Crystal; System; Method; Remark; Net Al growth per cycle (400 °C) [atoms/nm²]; Net Cu growth per cycle (400 °C) [atoms/nm²]
thermal ALD of CuAl2 on Al-terminated θ-CuAl2(001) from Cu(hfac)(cod), then Al(CH3)2Cl, then H2; doses: 10 Pa for 2 s then 100 Pa for 10 s then 100 Pa for 10 s, with 5 s purges, cod: 1,5-cyclooctadiene, hfac: hexafluoroacetylacetonate; a mean-field microkinetic model on rev-vdW-DF2 (worse than guessing on published processes); "this model missed its lab check; the precursor already loosens a ligand as it lands; the model has no sink for the precursor's carbon, so any that stays limits growth; saturation is unsure, as dense layers rebuild the surface; no growth of CuAl2, with solid Al2O3 favoured; that may be false, as this functional puts deposition too far uphill"; 0.016; 0.017